| Formula | Symmetry | expt. | Theory | Result |
|---|---|---|---|---|
| ScZr3TaC5 | R3m | - | r2SCAN | calculated density 7.38 g/cc; energy relative to the most stable decomposition products 77 meV per atom; cohesive energy of the solid 7.57 eV/atom; electronic DOS g(EF) 0.15 per eV per atom |
| gallium hafnium nitride GaHf3N2 | P63/mmc, #194 | - | r2SCAN+rVV10 | calculated density 12.54 g/cc; energy relative to the most stable decomposition products 54 meV per atom; cohesive energy of the solid 6.94 eV/atom; electronic DOS g(EF) 0.36 per eV per atom |
| cubic SrSnO3 | Pm-3m | SrSnO3 (perovskite, Pnma): density 6.434 g/cm³ (from unit-cell volume) | r2SCAN+rVV10 | calculated density 6.36 g/cc; energy relative to the most stable decomposition products 35 meV per atom; cohesive energy of the solid 5.32 eV/atom |
| InSb2Te4 | R-3m, #166 | - | vdW-DF3-opt2 | calculated density 6.51 g/cc; energy relative to the most stable decomposition products 14 meV per atom; electronic DOS g(EF) 0.56 per eV per atom |
| Gd2Tl intermetallic | P63/mmc, #194 | - | r2SCAN | calculated density 9.89 g/cc; energy relative to the most stable decomposition products -16 meV per atom; cohesive energy of the solid 3.77 eV/atom; electronic DOS g(EF) 0.80 per eV per atom |
| zirconium cobalt silicide Zr2Co3Si5 | Ibam, #72 | - | r2SCAN | calculated density 6.11 g/cc; energy relative to the most stable decomposition products -12 meV per atom; cohesive energy of the solid 5.59 eV/atom; electronic DOS g(EF) 0.27 per eV per atom |
| nickel tin phosphide Ni21Sn2P6 | Fm-3m, #225 | density 7.996 g/cm³ (C6Cr23 type, single crystal, X-ray density) | r2SCAN | calculated density 8.25 g/cc; energy relative to the most stable decomposition products 6 meV per atom; cohesive energy of the solid 4.70 eV/atom; electronic DOS g(EF) 0.23 per eV per atom |
| CaThV2O8 | I-4m2 | - | r2SCAN | calculated density 4.90 g/cc; energy relative to the most stable decomposition products -64 meV per atom; cohesive energy of the solid 6.56 eV/atom |
| Cs2PtSe2 | Immm | - | r2SCAN+rVV10 | calculated density 6.52 g/cc; energy relative to the most stable decomposition products -72 meV per atom; cohesive energy of the solid 3.70 eV/atom |
| titanium niobium sulfide TiNbS4 | C2/m, #12 | - | optB86b-vdW | calculated density 3.93 g/cc; energy relative to the most stable decomposition products 23 meV per atom; electronic DOS g(EF) 0.39 per eV per atom |
| tetragonal La2CoO4 | I4/mmm, #139 | - | r2SCAN | calculated density 7.00 g/cc; cohesive energy of the solid 6.36 eV/atom |
| HgSO4 | Pmn21, #31 | density 6.47 g/cm³ (rhombic, 293 K) | r2SCAN | calculated density 6.39 g/cc; energy relative to the most stable decomposition products -65 meV per atom; cohesive energy of the solid 3.60 eV/atom |
| Ca16Sn15SbO48 | P-1 | - | r2SCANh | calculated density 5.57 g/cc; energy relative to the most stable decomposition products 17 meV per atom |
| Y7V8SbO32 | I-4, #82 | - | r2SCANh | calculated density 4.90 g/cc; energy relative to the most stable decomposition products 49 meV per atom |
| scandium rhodium telluride Sc7Rh2Te2 | Imm2, #44 | - | r2SCAN | calculated density 5.31 g/cc; energy relative to the most stable decomposition products 4 meV per atom; cohesive energy of the solid 4.87 eV/atom; electronic DOS g(EF) 0.74 per eV per atom |
| Bi7SnRu16O48 | Cm | - | r2SCAN | calculated density 7.33 g/cc; energy relative to the most stable decomposition products 47 meV per atom; cohesive energy of the solid 4.73 eV/atom |